Simulation summary

Task: estimate the LAK on r2SCAN geometries result for an O atom (bonded to 2 Ga and 1 Zn; 2.92 Å from the defect) at an O vacancy holding two H (charge +2; as one H on metal and a hydroxyl; the missing O was bonded to 2 In, 1 Ga and 1 Zn; nearest metals Ga at 1.9 Å, Zn at 2.1 Å, In at 2.3 Å, In at 2.5 Å and Zn at 3.3 Å) in amorphous InGaZnO4 quenched at 3 K/ps (remark: such values missed their lab check; a learned potential made the glass).
Answer: electric quadrupole coupling constant C_Q of the O-17 nucleus 5.00 MHz